Calculated properties

amorphous InGaZnO4, O atom (bonded to 3 In and 1 Zn; 3.56 Å from the defect) at an O vacancy holding two H (charge 0; as two H on metals; the missing O was bonded to 3 In and 1 Zn; nearest metals In at 1.8 Å, Zn at 2.0 Å, In at 2.2 Å, In at 2.6 Å and Ga at 3.5 Å) by r²SCAN (remark: not checked against measurements; a learned potential made the glass; includes a lasting rearrangement of the glass; with the core hole its sign may differ) -> initial-state chemical shift of the O 1s binding energy from its mean in the defect-free film -0.10 eV, initial-state ΔBE(O 1s) vs. the same atom without the defect -0.10 eV
clean MgO(100), C atom (bonded to 2 H, O and C) of intact adsorbed EtOH, coverage 0.71 per nm² by HSE06 ΔSCF on r2SCAN+rVV10 geometries -> C 1s XPS peak position on a binding-energy scale zeroed at the adsorbate-free surface's vacuum level and calibrated with one measured line 291.39 eV
hydroxylated monoclinic ZrO2(-111), with 4.5 bridging OH per nm², reaction [C5H13O2Si]* + Ru(tmm)(CO)3 → [C5H13O2Si]Ru(tmm)(CO)2* + CO (Ru(tmm)(CO)3 = tricarbonyl(trimethylenemethane)ruthenium) at a full inhibitor layer of trimethoxy(propyl)silane (bound by Si(nPr)(OMe)3 + H* → SiC5H13O2* + CH4O; 2.3 per nm²), 1.33 nm² cell, gas at 10 Pa by transition-state theory on HSE06-D3(BJ)//r2SCAN+rVV10 (remark: not checked against measurements; from a constrained structure, not a true saddle; the final products' energy is unknown; with estimated vibrations) -> log10 of the net turnover frequency in s⁻¹ at 150 °C, neglecting competing reactions -49.6, log10 of the net turnover frequency in s⁻¹ at 250 °C, neglecting competing reactions -40.2, log10 of the net turnover frequency in s⁻¹ at 350 °C, neglecting competing reactions -33.8
ClF3 over a complete fcc-hollow H adlayer on Ru(0001), coverage 0.99 per nm², reacted: split into F2Cl (on Ru) and F (on Ru), 1 Cl-F bond opened by r2SCAN+rVV10 (remark: not checked against measurements; other products may be lower) -> reactive chemisorption energy, gas-phase reference (negative = exothermic) -2.97 eV
diamond (carbon), substitutional Mg (Mg(C)), charge -1, spin 1/2, about C3v symmetry by HSE -> net spin magnetization summed over all C sites 0.94 electrons, net spin magnetization summed over all Mg sites 0.06 electrons
ordered PtCd0.5Zn0.5 [P4/mmm], r2SCAN structure by LAK + Boltzmann transport with a constant relaxation time (remark: the same calculation in r2SCAN missed its lab check on Hall coefficients for a constant mean free path) -> ordinary RH (B ∥ a, B → 0, 295 K) 0.011 ×10⁻¹⁰ m³/C, RH (ordinary, B → 0, B ∥ c, T = 295 K, negative if electron-like) 1.26 ×10⁻¹⁰ m³/C, direction-averaged initial slope dρ_H/dB of the ordinary Hall resistivity at 295 K (negative if electron-like) 0.427 ×10⁻¹⁰ m³/C
PZT 50/50 (Pb2ZrTiO6) [R3m], H-for-O substitution (H(O)), on the 9b site with 1 Ti + 1 Zr neighbours at a mean 2.05 Å by HSE (remark: this method missed its lab check on levels) -> ZPL position for hole capture by a center of charge 0 3.06 eV, Franck-Condon shift dFC for capture of a hole by a center of charge 0 1.03 eV, ⟨ħω⟩ (h⁺ capture, initial q = 0) 79 meV, classical nonradiative hole-trapping barrier (defect charge 0 before capture) 1.01 eV, PL peak position for radiative hole capture by the 0 charge state 2.03 eV, FWHM at 300 K of the luminescence from hole capture by a centre of charge 0 0.70 eV
Mo(110) whose terrace holds 3.6 F atoms per nm², etch step *MoO + *F → MoOF(g) (the Mo is an adatom, and takes F from the terrace), 1.12 nm² cell by r2SCAN+rVV10 (remark: not checked against measurements) -> surface reaction energy before product desorption -0.21 eV, reaction energy to the most stable adsorbed product state found -0.55 eV
clean α-Al2O3(0001), N atom (bonded to 2 C and Zr, and to Al of the surface; one of 2 alike) of intact adsorbed ZrCp(NMe2)3, coverage 0.73 per nm² by HSE06 ΔSCF on r2SCAN+rVV10 geometries (remark: not checked against measurements; partly dissociated, with a bond stretched by over 18%; at best metastable, as a reacted form is lower) -> N 1s core-level shift relative to N bonded to 2 C and Zr in gas-phase ZrCp(NMe2)3 0.47 eV
gaseous SiH3(nBu)⁺, doublet, cation of: butylsilane by ωB97X-D3(BJ) -> shortest Si–H bond length (central atom to ligand) 1.472 Å, largest Si–H separation between centre and ligand 1.477 Å, Si–C distance (center to ligand) 2.077 Å, narrowest C–Si–H angle 98 °, widest C–Si–H angle 104 °, H-Si-H bond angle 116 °
first transition state in the aqueous cleavage of the Si-O bond of Si(OSi(OH)3)2F-OSi(OH)3 (a cluster model of SiO2) by H3PO4, 3 further explicit waters, etchant at 1 mol/L, associative path; at this point: Si-O forms by B3LYP-D4/C-PCM -> internuclear distance of the scissile Si–O bond to the leaving group 1.624 Å, unsigned wavenumber of the imaginary mode 76 cm-1, Si···O distance for the bond being formed 2.285 Å, attack angle relative to the bond to the leaving group 80 °
tetragonal (P42/nmc) ZrO2 with Er on 12.5% of the cation sites and compensating vacancies on 3.12% of the O sites, stress-free, one quasi-random Zr28Er4O62 cell by r2SCAN+rVV10 -> mean BEC of Er 3.98 e, mean BEC of Zr 5.40 e, mean BEC of O -2.69 e
monoclinic hafnium oxide [P21/c], complex formed by a missing O atom and a F-for-O substitution (v(O)–F(O)), on the O site with 3 Hf neighbours at a mean 2.08 Å and the O site with 3 Hf neighbours at a mean 2.08 Å, net spin 0 μB at charge +3 and 1 μB at charge +2 by r²SCAN (remark: the pair isn't bound at some charges; the host also self-traps holes; such barriers missed their lab check, and real ones can be far lower) -> classical hole trapping barrier from configuration-coordinate potential energy curves, defect charge +2 before capture 0.50 eV, hole capture barrier from Marcus theory (initial charge state +2) 0.44 eV
bare β-Ga2O3(010), reaction Ga(tfac)* + Htfac(g) → Ga(tfac)2* + H* (on O) (tfac = trifluoroacetylacetonate) at a top Ga atom (originally bonded to 3 O), 1.37 nm² cell by RPBE//r2SCAN+rVV10 (remark: not checked against measurements; crowded by its periodic images; the surface is metastable, as it has a lower form) -> ΔE_rxn for the ligand-uptake step -1.53 eV
gas-phase electron-impact dissociative ionization e + TiCl(NH2)2 → Ti(NH2)2⁺ + Cl + 2e by B2GP-PLYP-D3(BJ)//ωB97X-D3(BJ) (remark: not checked against measurements) -> thermochemical threshold at 0 K 11.40 eV
SrRuO3/t-PbTiO3 (P4mm)/SrRuO3 (001) junction with RuO2-terminated electrodes at zero bias (short circuit), 17 cation planes thick, ending in PbO, cubic perovskite SrRuO3 strained to fit the film, abrupt single-domain model, with Ba in place of all the outermost cations at its top interface by r2SCAN+rVV10 (remark: not checked against measurements; carriers spilled into the film in r2SCAN+rVV10, so barriers and fields reflect a pinned band edge, not the interface) -> V_top for equally stable P↑ and P↓ states (first order) 0.02 V